DFT results

Pt4AuCu (P4/mmm) by rev-vdW-DF2 (remark: doubtful: it includes the strain energy of another functional's geometry) → formation energy -0.02 eV/atom
MoRu$_{3}$Al$_{2}$ (#123) by PBEsol → formation energy -0.45 eV/atom
Mg$_{2}$Y$_{3}$Sn (#164) by PET-OMAD-S (machine-learned potential) → formation energy -0.38 eV/atom
Cs$_{2}$SeI$_{4}$ (#139) by LDA → formation energy -1.20 eV/atom
Au$_{2}$CdGeS$_{3}$Te (#8) by HSE06 (remark: doubtful: it includes the strain energy of another functional's geometry) → formation energy -0.22 eV/atom
MoTa2NbC4 (P4/mmm) by r2SCAN → formation energy -0.52 eV/atom
LuNiCuZn (#160) by BEEF-vdW → formation energy -0.30 eV/atom
SrNiCu$_{2}$ (#160) by N12 → formation energy 0.03 eV/atom
Sc$_{3}$IrGa$_{2}$Al$_{3}$ (#189) by N12 → formation energy -0.85 eV/atom
RuNi2Ag (R-3m) by PBEsol → formation energy 0.22 eV/atom
CuHg$_{2}$GaTe$_{2}$S$_{2}$ (#1) by r2SCAN+D3(BJ)-ATM → formation energy -0.36 eV/atom
Na$_{2}$Ca$_{2}$AsP (#115) by r2SCAN → formation energy -1.02 eV/atom
NaLi3Sr2S4 (Cm) by r2SCAN+rVV10 (remark: doubtful: it includes the strain energy of another functional's geometry) → formation energy -1.87 eV/atom
FrRuF$_{6}$ (#166) by MS0 → formation energy -2.16 eV/atom
Pt$_{2}$SiGe$_{2}$ (#8) by PBEsol → formation energy -0.27 eV/atom
Au$_{2}$PtZn$_{4}$ (#166) by PET-MAD-S 1.6 (machine-learned potential) → formation energy -0.33 eV/atom